Simulation summary

With PET-MAD-S 1.6 (machine-learned potential), we obtain for orthorhombic In₅GaP₅Bi (Pmm2) a bulk modulus of 61 GPa.
With r2SCAN, we obtain for orthorhombic Ta₂NbV₂ (Amm2) a bulk modulus of 189 GPa.
Calculations on trigonal Ta₂TiV₂N₅ (P3m1) with PBEsol yield a bulk modulus of 335 GPa.
Calculations on BaIn2Sb (P4mm) with PET-OMat-S (machine-learned potential) yield a bulk modulus of 22 GPa.
With PBEsol, we obtain for monoclinic NaLaSeS (C2/m) a bulk modulus of 38 GPa.
Calculations on orthorhombic ordered K₀.₇₅Rb₀.₂₅ClF (Amm2) with SevenNet-l3i5 (machine-learned potential) yield a bulk modulus of 16 GPa.
With SG4, we obtain for tetragonal ordered In₀.₅Al₀.₅Te (I4/mcm) a bulk modulus of 31 GPa.
Calculations on BaCa2S3 (Immm) with HSEsol yield a bulk modulus of 56 GPa.
With PBEsol, we obtain for rhombohedral Hf₃Ge₃N₈ (R-3m) a bulk modulus of 214 GPa.
Calculations on monoclinic Rb₄RhO₄ (C2/m) with MACE-MPA-0 (machine-learned potential) yield a bulk modulus of 27 GPa.
Calculations on Ba2NI (R-3m) with SG4 yield a bulk modulus of 39 GPa.
Calculations on monoclinic ordered ZnGeP₁.₅As₀.₅ (C2) with PBEsol yield a bulk modulus of 79 GPa.
Calculations on Hg3ZnTe4 (Pm) with PBEsol yield a bulk modulus of 43 GPa.
With PBEsol, we obtain for monoclinic ordered Sc₀.₅In₀.₅N (C2/m) a bulk modulus of 195 GPa.
Calculations on tetragonal NbAu₃ (P4/mmm) with HSE06 yield a bulk modulus of 165 GPa.
Calculations on rhombohedral ordered Mg₀.₂Hg₀.₂Zn₀.₆Se (R3m) with MACE-MPA-0 (machine-learned potential) yield a bulk modulus of 50 GPa.
Calculations on Pb2SnS3 (P-3m1) with PET-OMAD-S (machine-learned potential) yield a bulk modulus of 53 GPa.
With PBEsol, we obtain for VW2CN2 (C2) a bulk modulus of 394 GPa.
Calculations on NbTa2Mo (F-43m) with HSE06 yield a bulk modulus of 218 GPa.
With PBEsol, we obtain for orthorhombic VWIr₂ (Cmmm) a bulk modulus of 332 GPa.
Calculations on cubic ordered Ta₀.₅Nb₀.₅W₀.₅Mo₀.₅ (F-43m) with PBEsol yield a bulk modulus of 248 GPa.
With LDA, we obtain for monoclinic ordered In₀.₅Ga₀.₅S₀.₂₅Se₀.₇₅ (Cm) a bulk modulus of 31 GPa.
With PET-MAD-S 1.6 (machine-learned potential), we obtain for tetragonal SrAgPdGe₂ (I-4m2) a bulk modulus of 77 GPa.
Calculations on monoclinic BaPdO₃ (C2/m) with MACE-MPA-0 (machine-learned potential) yield a bulk modulus of 64 GPa.